Calculated properties

ωB97M-V/SMD//B3LYP-D4 with no outer waters predicts that the aqueous conversion of [Bi(H3SiO4)2(H2O)3]⁺ (roughly square pyramidal, singlet, ligand bound by 2 O, protonated at O ×6) to [Bi(H3SiO4)2(H2O)2]⁺ (seesaw, singlet, ligand bound by 2 O, protonated at O ×6) (balanced by liquid water; ligand, in any protonation state: silicate) (remark: not checked against measurements) has a standard Gibbs energy change at 25 °C of 15.4 kJ/mol.

r2SCAN-D4/SMD//B3LYP-D4 with no outer waters gives the aqueous conversion of [Mg(C6H5O7)(OH)(H2O)2]²⁻ (octahedral, singlet, ligand bound by 1 alcohol OH and 2 carboxyl O, protonated at coordinated alcohol O) to [Mg(C6H5O7)(OH)(H2O)]²⁻ (trigonal bipyramidal, singlet, ligand bound by 1 alcohol OH and 2 carboxyl O, protonated at coordinated alcohol O) (balanced by liquid water; ligand, in any protonation state: citrate) (remark: not checked against measurements) a standard Gibbs energy change at 25 °C of 8.9 kJ/mol.

LC-ωPBE-D3(BJ)/SMD//B3LYP-D4 with no outer waters predicts that the aqueous conversion of [Ce(C2H4O7P2)(H2O)4]⁻ (roughly pentagonal bipyramidal, doublet, ligand bound by 3 phosphoryl O, protonated at alcohol O) to [Ce(C2H5O7P2)(OH)(H2O)3]⁻ (octahedral, doublet, ligand bound by 2 phosphoryl O, protonated at alcohol O and phosphoryl O) (balanced by liquid water; ligand, in any protonation state: 1-hydroxyethane-1,1-diphosphonate) (remark: not checked against measurements) has a standard Gibbs energy change at 25 °C of 8.3 kJ/mol.

LC-ωPBE-D3(BJ)/SMD//B3LYP-D4 with no outer waters predicts that the aqueous conversion of [Pb(SO4)2(H2O)3]²⁻ (roughly square pyramidal, singlet, ligand bound by 2 sulfuryl O) to [Pb(SO4)2]²⁻ (pyramidal, with the ion at the apex, singlet, ligand bound by 4 sulfuryl O) (balanced by liquid water; ligand, in any protonation state: sulfate) (remark: not checked against measurements) has a standard Gibbs energy change at 25 °C of -19.2 kJ/mol.

r2SCAN-D4/SMD//B3LYP-D4 with no outer waters predicts that the aqueous conversion of [CeBr(H2O)8]³⁺ (tricapped trigonal prismatic, singlet) to [CeBr(H2O)7]³⁺ (square antiprismatic, singlet) (water gained or lost referenced to the liquid) (remark: not checked against measurements) has a standard Gibbs energy change at 25 °C of 3.4 kJ/mol.

LC-ωPBE-D3(BJ)/SMD//B3LYP-D4 with no outer waters gives the aqueous conversion of [Ba(H2PO4)(H2O)8]⁺ (capped square antiprismatic, singlet, ligand bound by 1 phosphoryl O, protonated at phosphoryl O ×2) to [Ba(H2PO4)(H2O)6]⁺ (square antiprismatic, singlet, ligand bound by 1 phosphoryl O and 1 phosphoryl OH, protonated at coordinated phosphoryl O and phosphoryl O) (balanced by liquid water; ligand, in any protonation state: phosphate) (remark: not checked against measurements) a standard Gibbs energy change at 25 °C of -24.5 kJ/mol.

LC-ωPBE-D3(BJ)/SMD//B3LYP-D4 with no outer waters gives the aqueous conversion of [Ge(C6H5O)(OH)3(H2O)] (trigonal bipyramidal, singlet, ligand bound by 1 phenolic O) to [Ge(C6H5O)(OH)3] (tetrahedral, singlet, ligand bound by 1 phenolic O) (balanced by liquid water; ligand, in any protonation state: phenolate) (remark: not checked against measurements) a standard Gibbs energy change at 25 °C of -23.3 kJ/mol.

PBE0-D3(BJ)/SMD//B3LYP-D4 with no outer waters predicts that the aqueous conversion of [Zr(C6H5O)(OH)3(H2O)2] (distorted octahedral, singlet, ligand bound by 1 phenolic O) to [Zr(C6H5O)(OH)3(H2O)3] (pentagonal bipyramidal, singlet, ligand bound by 1 phenolic O) (balanced by liquid water; ligand, in any protonation state: phenolate) (remark: not checked against measurements) has a standard Gibbs energy change at 25 °C of 42.5 kJ/mol.

PBE0-D3(BJ)/SMD//B3LYP-D4 with no outer waters predicts that the aqueous conversion of [Cu(C6H8N3O2)(H2O)4]⁺ (octahedral, doublet, ligand bound by 1 amine N and 1 ring N, protonated at ring N) to [Cu(C6H8N3O2)(H2O)3]⁺ (square pyramidal, doublet, ligand bound by 1 amine N and 1 ring N, protonated at ring N) (balanced by liquid water; ligand, in any protonation state: L-histidinate) (remark: not checked against measurements) has a standard Gibbs energy change at 25 °C of 2.2 kJ/mol.

r2SCAN-D4/SMD//B3LYP-D4 with no outer waters predicts that the aqueous conversion of [Si(C9H6NO)(OH)4]⁻ (trigonal bipyramidal, singlet, ligand bound by 1 phenolic O) to [SiO(C9H6NO)(OH)2]⁻ (tetrahedral, singlet, ligand bound by 1 phenolic O) (balanced by liquid water; ligand, in any protonation state: 8-hydroxyquinolinate) (remark: not checked against measurements) has a standard Gibbs energy change at 25 °C of -0.2 kJ/mol.

LC-ωPBE-D3(BJ)/SMD//B3LYP-D4 with no outer waters gives the aqueous conversion of [Nb(C6H4O2)(C6H5O2)(OH)2(H2O)] (distorted octahedral, singlet, ligand bound by 3 phenolic O, protonated at phenolic O) to [Nb(C6H4O2)2(OH)(H2O)2] (pentagonal bipyramidal, singlet, ligand bound by 4 phenolic O) (balanced by liquid water; ligand, in any protonation state: catecholate) (remark: not checked against measurements) a standard Gibbs energy change at 25 °C of 11.2 kJ/mol.

PBE0-D3(BJ)/SMD//B3LYP-D4 with no outer waters gives the aqueous conversion of [Cu(C6H5O3)(H2O)4]⁺ (octahedral, doublet, ligand bound by 1 carbonyl O and 1 phenolic O) to [Cu(C6H5O3)(H2O)3]⁺ (square pyramidal, doublet, ligand bound by 1 carbonyl O and 1 phenolic O) (balanced by liquid water; ligand, in any protonation state: maltolate) (remark: not checked against measurements) a standard Gibbs energy change at 25 °C of -6.4 kJ/mol.

ωB97M-V/SMD//B3LYP-D4 with 12 explicit outer waters and a learned potential's vibrations gives the aqueous conversion of [Sn(C6H4O7)(H2O)]²⁻ (seesaw, singlet, ligand bound by 1 alcohol O and 2 carboxyl O) to [Sn(C6H5O7)(OH)(H2O)]²⁻ (square pyramidal, singlet, ligand bound by 1 alcohol OH and 2 carboxyl O, protonated at coordinated alcohol O) (balanced by liquid water; ligand, in any protonation state: citrate) (remark: not checked against measurements; unsure by about 10 kJ/mol) a standard Gibbs energy change at 25 °C of 51.0 kJ/mol.

PBE0-D3(BJ)/SMD//B3LYP-D4 with no outer waters gives the aqueous conversion of [Bi(C2O4)2(H2O)3]⁻ (distorted pentagonal bipyramidal, singlet, ligand bound by 4 carboxyl O) to [Bi(C2O4)2(H2O)2]⁻ (pentagonal pyramidal, singlet, ligand bound by 4 carboxyl O) (balanced by liquid water; ligand, in any protonation state: oxalate) (remark: not checked against measurements) a standard Gibbs energy change at 25 °C of -6.1 kJ/mol.

PBE0-D3(BJ)/SMD//B3LYP-D4 with no outer waters gives the aqueous conversion of [Ag(C3H2O4)2]³⁻ (linear, singlet, ligand bound by 2 carboxyl O) to [Ag(C3H2O4)2]³⁻ (T-shaped, singlet, ligand bound by 3 carboxyl O) (ligand, in any protonation state: malonate) (remark: not checked against measurements) a standard Gibbs energy change at 25 °C of 2.7 kJ/mol.

ωB97M-V/SMD//B3LYP-D4 with no outer waters predicts that the aqueous conversion of [Ba(C3H3O4)(H2O)8]⁺ (capped square antiprismatic, singlet, ligand bound by 1 carboxyl O, protonated at carboxyl O) to [Ba(C3H3O4)(H2O)7]⁺ (dodecahedral, singlet, ligand bound by 1 carboxyl O, protonated at carboxyl O) (balanced by liquid water; ligand, in any protonation state: malonate) (remark: not checked against measurements) has a standard Gibbs energy change at 25 °C of -7.5 kJ/mol.

PBE0-D3(BJ)/SMD//B3LYP-D4 with no outer waters predicts that the aqueous conversion of [Ta(C5H8NO4)(OH)4(H2O)] (octahedral, singlet, ligand bound by 1 carboxyl O, protonated at amine N) to [Ta(C5H8NO4)(OH)4] (octahedral, singlet, ligand bound by 2 carboxyl O, protonated at amine N) (balanced by liquid water; ligand, in any protonation state: L-glutamate) (remark: not checked against measurements) has a standard Gibbs energy change at 25 °C of -14.9 kJ/mol.

ωB97M-V/SMD//B3LYP-D4 with 12 explicit outer waters and a learned potential's vibrations gives the aqueous conversion of [VO(C2H6O7P2)(H2O)3] (octahedral, doublet, ligand bound by 2 phosphoryl O, protonated at alcohol O and phosphoryl O ×2) to [VO(C2H6O7P2)(H2O)2] (octahedral, doublet, ligand bound by 1 alcohol OH and 2 phosphoryl O, protonated at coordinated alcohol O and phosphoryl O ×2) (balanced by liquid water; ligand, in any protonation state: 1-hydroxyethane-1,1-diphosphonate) (remark: not checked against measurements; unsure by about 10 kJ/mol) a standard Gibbs energy change at 25 °C of 2.0 kJ/mol.

ωB97M-V/SMD//B3LYP-D4 with no outer waters predicts that the aqueous conversion of [Ru(C2O4)2(H2O)2]²⁻ (octahedral, singlet, ligand bound by 4 carboxyl O) to [Ru(C2O4)2(H2O)3]²⁻ (octahedral, singlet, ligand bound by 3 carboxyl O) (balanced by liquid water; ligand, in any protonation state: oxalate) (remark: not checked against measurements) has a standard Gibbs energy change at 25 °C of 28.7 kJ/mol.

LC-ωPBE-D3(BJ)/SMD//B3LYP-D4 with no outer waters gives the aqueous conversion of [Y(C2H3O2)(OH)(H2O)5]⁺ (distorted dodecahedral, singlet, ligand bound by 2 carboxyl O) to [Y(C2H3O2)(OH)(H2O)6]⁺ (square antiprismatic, singlet, ligand bound by 1 carboxyl O) (balanced by liquid water; ligand, in any protonation state: acetate) (remark: not checked against measurements) a standard Gibbs energy change at 25 °C of 16.3 kJ/mol.

LC-ωPBE-D3(BJ)/SMD//B3LYP-D4 with no outer waters predicts that the aqueous conversion of [Hf(C7H4O3)(OH)2(H2O)3] (distorted capped trigonal prismatic, singlet, ligand bound by 1 carboxyl O and 1 phenolic O) to [Hf(C7H5O3)(OH)3(H2O)] (octahedral, singlet, ligand bound by 2 carboxyl O, protonated at phenolic O) (balanced by liquid water; ligand, in any protonation state: salicylate) (remark: not checked against measurements) has a standard Gibbs energy change at 25 °C of -4.6 kJ/mol.

r2SCAN-D4/SMD//B3LYP-D4 with no outer waters predicts that the aqueous conversion of [AsO2(C2O4)(OH)]²⁻ (distorted tetrahedral, singlet, ligand bound by 1 carboxyl O) to [As(C2O4)(OH)5]²⁻ (octahedral, singlet, ligand bound by 1 carboxyl O) (balanced by liquid water; ligand, in any protonation state: oxalate) (remark: not checked against measurements) has a standard Gibbs energy change at 25 °C of 13.2 kJ/mol.

ωB97M-V/SMD//B3LYP-D4 with 12 explicit outer waters and a learned potential's vibrations predicts that the aqueous conversion of [SnCl2(H2O)] (trigonal pyramidal, singlet) to [SnCl2(H2O)2] (seesaw, singlet) (balanced by liquid water) (remark: not checked against measurements; unsure by about 10 kJ/mol) has a standard Gibbs energy change at 25 °C of 15.0 kJ/mol.

PBE0-D3(BJ)/SMD//B3LYP-D4 with no outer waters gives the aqueous conversion of [Ru(C2H5O7P2)(OH)(H2O)2] (octahedral, triplet, ligand bound by 1 alcohol O and 2 phosphoryl O, protonated at phosphoryl O ×2) to [Ru(C2H6O7P2)(OH)2(H2O)2] (octahedral, triplet, ligand bound by 2 phosphoryl O, protonated at alcohol O and phosphoryl O ×2) (balanced by liquid water; ligand, in any protonation state: 1-hydroxyethane-1,1-diphosphonate) (remark: not checked against measurements) a standard Gibbs energy change at 25 °C of 13.3 kJ/mol.